{"formula": "a-HfO2 functionalized with OH at 6.7 groups/nm²", "case": "surface Hf atom (bonded to 6 O, and to N of the adsorbate; 1.5 Å below the adsorbate-free surface's top heavy atom) beside the adsorbed product of the step O-H* + Ta(NMe2)5 → O-Ta(NMe2)4* + HNMe2, adsorption density 0.84 nm⁻²", "xc": "r²SCAN ΔSCF on r²SCAN+rVV10 geometries", "remark": "its lab check passed, but had no case like this; one small patch, and a learned potential made the glass; its calibration, in a metal, may not carry over; the product may have lower forms; less sure for a transition metal in a compound", "core-level Hf 4f7/2 binding energy (from the vacuum level of the adsorbate-free surface, calibrated to one measured line) [eV]": 21.03}